Within r²SCAN, tetragonal BaCuCrAs2 (I-4m2) is found to have a total magnetic moment per atom of 0.60 μB per atom.
Within HSE06+D3(BJ), Ge2VF8 (C2/m) is found to have a calculated energy gap between occupied and unoccupied states of 2.704 eV and a largest on-site spin moment of 0.847 μB.
Within r²SCAN+D3(BJ), a two-dimensional crystal of orthorhombic In2S3 (Pbam) (2 ML) is found to have an electron band mass of 0.27 m0.
Cu substituting for Cr in tetragonal Hf2CrSi2 (P4/mbm) (1 out of 6) was studied in r²SCAN, where its substitution energy equals -0.15 eV.
Hf4Ti4NiPd3 (Pm) was studied in TASK, where its DOS near EF (about ±0.4 eV) equals 0.803 states/eV per atom.
Within MS1, the (110) cubic CaMgYZn surface (F-43m) (slab thickness = 5.2 Å) is found to have a work function φ of 3.12 eV.
the (10-10) rhombohedral Sc4PdNi3 surface (R-3m) (slab thickness = 5.2 Å) was studied in DFT-LDA (remark: doubtful: it includes the strain energy of another functional's geometry), where its surface formation energy equals 1.85 J m⁻².
Within r²SCAN, Sn substituting for Zn in cubic LaHg2Zn (Fm-3m) (1 out of 8) (remark: doubtful) is found to have a substitution energy of -0.36 eV.